Compound, Symmetry, Case, Theory, Remark, Formation energy E_f [eV]
tetragonal CaPt3Si, I4mm, "neutral Si monovacancy, 25-atom supercell, referenced to the pure elements", AM05, doubtful: it includes the strain energy of another functional's geometry, 3.93
tetragonal Hf4CN3, P4/mmm, "neutral N monovacancy (site 1 of 2), 32-atom supercell, referenced to the pure elements", r2SCAN+rVV10, -, 3.77
cubic Hf2Pd, Fd-3m, "neutral Pd self-interstitial, Hf-rich limit, 24-atom supercell", vdW-DF, doubtful: it includes the strain energy of another functional's geometry, 1.74
monoclinic MgPd4Sb, C2/m, "neutral Pd-on-Mg antisite, 36-atom supercell, referenced to the pure elements", DFT (PBEsol), -, 1.11
trigonal B6P2AsSb3, P3m1, "neutral Sb monovacancy (site 2 of 3), 48-atom supercell, referenced to the pure elements", r2SCAN+rVV10, -, 4.51
rhombohedral Rh3In4, R-3m, "neutral Rh monovacancy (14-fold site), Rh-rich limit, 28-atom supercell", HSE06 hybrid DFT, doubtful: it includes the strain energy of another functional's geometry, 1.21
hexagonal ordered W0.75Mo0.25SeTe, P-6m2, "neutral Mo-on-W antisite (next to 3 Se and 3 Te), 48-atom supercell, referenced to the pure elements", PET-OMat-S (machine-learned potential), doubtful: it includes the strain energy of another functional's geometry, -0.52
monoclinic In2Ga4PAs5, Cm, "neutral As monovacancy (site 3 of 5), 36-atom supercell, referenced to the pure elements", r2SCAN meta-GGA, -, 3.90
hexagonal Ti4AuC2Sb, P-6m2, "neutral Au monovacancy, 32-atom supercell, referenced to the pure elements", r2SCAN meta-GGA, -, 1.78
orthorhombic ordered Zr0.125Ti0.875N, Cmmm, "neutral Ti monovacancy (site 2 of 4), 32-atom supercell, referenced to the pure elements", N12, doubtful: it includes the strain energy of another functional's geometry, 4.30
cubic ordered CsCl0.75Br0.25, Pm-3m, "neutral Cs monovacancy (next to 2 Br and 4 Cl), 32-atom supercell, referenced to the pure elements", r2SCAN meta-GGA, -, 5.57
Na2CaZn2O4, C2/m, "neutral Zn interstitial, 27-atom cell, from the pure elements", MACE-MPA-0 (machine-learned potential), -, 1.72
trigonal Hf3W3C4Si2, P3m1, "neutral W-on-Hf antisite (site 2 of 3), 48-atom supercell, referenced to the pure elements", r2SCAN+SOC, doubtful: it includes the strain energy of another functional's geometry, 1.64
trigonal ordered Zr0.5Ti1.5C, P-3m1, "neutral Ti monovacancy, 36-atom supercell, referenced to the pure elements", HSE06 hybrid DFT, doubtful: it includes the strain energy of another functional's geometry, 4.54
Pd3Au12In, P4/mmm, "neutral In-on-Pd antisite (site 1 of 2), 32-atom cell, from the pure elements", HSE06 hybrid DFT, doubtful: it includes the strain energy of another functional's geometry, -0.12
tetragonal ordered Ga0.2Al0.8Sb, I-4, "neutral Sb monovacancy (next to 3 Al and 1 Ga), 30-atom supercell, referenced to the pure elements", HSE06 hybrid DFT, doubtful: it includes the strain energy of another functional's geometry, 4.02
Ti2NiAl, I4/mmm, "neutral Al-on-Ni antisite, 32-atom cell, from the pure elements", r2SCAN meta-GGA, -, 0.75
tetragonal La2Pt3AuAl4, P-4m2, "neutral Au monovacancy, 40-atom supercell, referenced to the pure elements", r2SCAN+SOC, doubtful: it includes the strain energy of another functional's geometry, 1.25
trigonal Zr3NbGa2C2, P3m1, "neutral C monovacancy (next to 6 Zr), 32-atom supercell, referenced to the pure elements", OFR2, doubtful: it includes the strain energy of another functional's geometry, 3.24
rhombohedral Sr2Ca2Zn3, R-3m, "neutral Zn monovacancy (11-fold site), 28-atom supercell, referenced to the pure elements", PET-OMAD-S (machine-learned potential), -, 0.63
Ba2Sr7, P-3m1, "neutral Ba interstitial, 36-atom cell, Ba-rich", r2SCAN meta-GGA, -, 1.31
ScNi2AsO6, R3, "neutral Ni vacancy (site 1 of 2), 40-atom cell, from the pure elements", GAM, doubtful: it includes the strain energy of another functional's geometry, 1.44
Sr6IrPt, P-31c, "neutral Pt-on-Ir antisite, 32-atom cell, from the pure elements", DFT (PBEsol), -, -1.47
orthorhombic Au12AgIn3, Amm2, "neutral Au monovacancy (site 2 of 6), 32-atom supercell, referenced to the pure elements", DFT (PBEsol), -, 0.53
cubic MoCr2, Fd-3m, "neutral Mo-on-Cr antisite, Mo-rich limit, 24-atom supercell", optB86b-vdW, -, 0.77
orthorhombic ordered W0.1875Mo0.8125, Amm2, "neutral Mo monovacancy (site 3 of 7), Mo-rich limit, 32-atom supercell", r2SCAN+SOC, doubtful: it includes the strain energy of another functional's geometry, 3.23
orthorhombic AgAlSnSe4, Imma, "neutral Al-on-Ag antisite, 28-atom supercell, referenced to the pure elements", PET-OMAD-S (machine-learned potential), -, -1.16
orthorhombic K2CdSn, Cmcm, "neutral Sn self-interstitial, 32-atom supercell, referenced to the pure elements", DFT-LDA, doubtful: it includes the strain energy of another functional's geometry, 0.72
tetragonal NbWMo14, P4/mmm, "neutral Mo monovacancy (site 5 of 5), 32-atom supercell, referenced to the pure elements", r2SCAN meta-GGA, -, 3.25
orthorhombic La5Ge2Te, Fmmm, "neutral Te monovacancy, 32-atom supercell, referenced to the pure elements", PET-OMat-S (machine-learned potential), -, 3.84
triclinic La2Y3ScTe6, P-1, "neutral La monovacancy, 36-atom supercell, referenced to the pure elements", r2SCAN meta-GGA, -, 0.96
trigonal ScHf3Al8, P3m1, "neutral Hf monovacancy (next to 12 Al, 1 Hf and 3 Sc), 36-atom supercell, referenced to the pure elements", MS-PBEl, doubtful: it includes the strain energy of another functional's geometry, 2.32